Ta₂NbWO₆ [R3]
functional: PBEsol
remark: doubtful: the cell and its end members may not have kept one structure
energy of mixing from Nb3WO6 and Ta3WO6 in the R3 structure: -6.419 meV/atom